Simulation summary

Calculations on a sulfur-for-nitrogen substitution (site 2 of 2) in orthorhombic Ti8CN3 (Cmmm) (1 in every 6 substituted) with DFT (PBEsol) yield a density of states within about 0.4 eV of the Fermi level of 0.545 states/eV per atom.
Experiment gives Ti (P63/mmc) a mean surface energy of 1.7 J/m². Calculations on the fcc titanium(1 1 1) surface (9.5 Å thick film) with MEAM (force field) yield a surface energy of 2.05 J/m2.
With DFT (PBE), we obtain for the rhombohedral Nb2CN(11-20) surface (R-3m) (6.3 Å thick film) a surface energy of 2.60 J/m2.
Calculations on the monoclinic ordered Hf0.5Ti0.5O2(0 1 0) surface (P2/c) (11.2 Å thick film) with PBE+U (remark: doubtful: it includes the strain energy of another functional's geometry) yield a surface energy of 1.28 J/m2.
Calculations on the double perovskite TiLa2MgO6(0 1 0) surface (5.6 Å thick film) with DFT (PBEsol) yield an electron affinity of 1.93 eV.
With hybrid DFT (HSE06), we obtain for a niobium-for-zirconium substitution in cubic calcium zirconate (x_Nb = 25%) a theoretical widest gap near the Fermi level of 4.220 eV and a theoretical gap between filled and empty levels of 0.000 eV.
With DFT (PBE), we obtain for hexagonal MoSiC2 (P6_3mc) an elastic constant C33 of 430.4 GPa and an elastic constant C44 of 77.25 GPa.
With DFT (r2SCAN), we obtain for the tetragonal BiCuOTe(1 0 0) surface (P4/nmm) (6.0 Å thick film) (remark: doubtful: it includes the strain energy of another functional's geometry) a surface energy of 0.45 J/m2.
With DFT (PBEsol), we obtain for the (110) surface of chalcopyrite NaPN2 (I-42d) (7.0 Å film) an ionization energy of 5.22 eV.
With revTPSS, we obtain for monoclinic ZrHf2S4Se2 (C2/m) (remark: doubtful: it includes the strain energy of another functional's geometry) an energy of formation of -1.52 eV/atom.
With DFT (PBEsol), we obtain for tetragonal ordered Mg0.6Zn0.4O (I4/mmm) a lattice constant a of 2.997 Å and a lattice constant c of 21.17 Å.
Calculations on a sheet of BAs (P-6m2) (1 layer) with DFT-LDA yield an energy of formation of 0.49 eV/atom.
Calculations on the orthorhombic AlGa2Sb3(1 0 0) surface (Imm2) (6.5 Å thick film) with PBEsol+D3(BJ) (remark: doubtful: it includes the strain energy of another functional's geometry) yield a surface energy of 0.87 J/m2.
With RPBE+D3, we obtain for a neutral Sr vacancy in SrGe2 (P-3m1) (27-atom cell, Ge-rich) (remark: doubtful: it includes the strain energy of another functional's geometry) a defect formation energy of 1.14 eV.
Calculations on an isolated sheet of CdCl2-type cadmium bromide (R-3m) (2-layer-thick film) with hybrid DFT (HSE06) yield an ionization energy of 8.03 eV.
Calculations on a neutral germanium self-interstitial in orthorhombic Si4C3Ge (Amm2) (48-atom cell, chemical potentials of the pure elements) with DFT (r2SCAN) yield a defect formation energy of 4.94 eV.
Calculations on the trigonal Sn3SSe2(10-10) surface (P-3m1) (10.8 Å thick film) with DFT-LDA yield an electron affinity of 4.58 eV.
Calculations on TaNbP2 (Cm) with DFT (PBE) yield a lattice constant a of 11.91 Å, a lattice constant b of 3.340 Å, a lattice constant c of 6.678 Å and a β of the conventional cell of 106.3 °.
With DFT (PBE), we obtain for rhombohedral ordered AlP0.75As0.25 (R3m) a hole mass (harmonic mean over directions) of 0.334 m_e, a shear modulus (Hill average) of 45.19 GPa, a Young's modulus (Hill average) of 113.8 GPa, an elastic constant C11 of 147.3 GPa and an elastic constant C12 of 48.78 GPa.
With DFT (PBE), we obtain for the orthorhombic ordered Si1.5Ge0.5C(1 1 0) surface (C222_1) (13.6 Å thick film) a theoretical band gap of 0.64 eV.
With PBE+D3(BJ), we obtain for a neutral vacancy on the sulfur sublattice (site 3 of 4) in hexagonal Mo3NbS8 (P-6m2) (36-atom host supercell) a density of states within about 0.4 eV of the Fermi level of 0.235 states/eV per atom.
With DFT-LDA, we obtain for monoclinic GaB2N2As (Cm) a volume of 9.8 Å³/atom.
With DFT (PBEsol), we obtain for the (100) surface of CoNi2 (C2/m) (6.0 Å film) a surface energy of 2.48 J/m2.
With DFT (PBEsol), we obtain for the rhombohedral YTeF(11-20) surface (R-3m) (6.1 Å thick film) an electron affinity of 3.45 eV.
Measurements on GaP (zinc-blende, F-43m) find a surface energy of 1.9 J/m² ((110) face). Calculations on the 2H-gallium phosphide(11-20) surface (7.7 Å thick film) with DFT (PBEsol) yield a surface energy of 0.77 J/m2.
Calculations on rhombohedral BiSbSeTe2 (R3m) with revPBE+D3 (remark: doubtful: the gap is so narrow that the bands may be inverted) yield a mean electron mass of 0.13 m_e.
Calculations on tetragonal PbCs2GeI6 (P4/m) with TPSS (remark: doubtful: it includes the strain energy of another functional's geometry) yield an energy of mixing from CsPbI3 and CsGeI3 in the P4/mbm structure of 8.348 meV/atom.
Calculations on BaPd2Bi2 (P4/mmm) with DFT (r2SCAN) yield a density of states within about 0.4 eV of the Fermi level of 0.512 states/eV per atom.
With vdW-DF-cx, we obtain for neutral aluminum on the rhodium site in cubic Al4RhRu3 (Im-3m) (32-atom cell, chemical potentials of the pure elements) (remark: doubtful: it includes the strain energy of another functional's geometry) a defect formation energy of 1.15 eV.
Calculations on tetragonal Si2CSn (I-42d) with DFT (PBEsol) yield a bulk modulus of 114 GPa.
With MS2, we obtain for AgAl (P-6m2) a density of states within about 0.4 eV of the Fermi level of 0.272 states/eV per atom.
With DFT (PBE), we obtain for monoclinic GeSn2N4 (Pm) a lattice constant a of 8.575 Å, a lattice constant b of 3.340 Å, a lattice constant c of 8.610 Å and a β of the conventional cell of 119.1 °.